Computed values

We ran MACE-MPA-0 (machine-learned potential) on VMnGa (I4mm) and found that its G_Hill is 83.35 GPa, its Young's modulus E in the Hill approximation is 210.1 GPa, its elastic tensor component C11 is 231.3 GPa, its elastic tensor component C12 is 107.0 GPa, its elastic tensor component C13 is 100.9 GPa and its elastic tensor component C33 is 233.2 GPa.
When the BaGdO3 (10-10) surface (R-3c) (film 3.6 angstroms in thickness) is calculated with HSE12s, the magnetic moment per atom is 1.20 μB/atom.
We ran r2SCAN meta-GGA on the CaPtSi (010) surface (Pnma) (film 6.5 angstroms in thickness) and found that its ⟨dNN⟩ is 2.592 angstrom, its geometric slab thickness excluding atomic radii is 4.738 angstrom and its minimum atomic pair distance r_min is 2.392 angstrom.
When a neutral Ge-on-Al antisite in CaPt2AlGe (P4/nmm) (30-atom cell) is calculated with HSE12s, the density of states within about 0.4 eV of the Fermi energy is 0.442 states/eV per atom.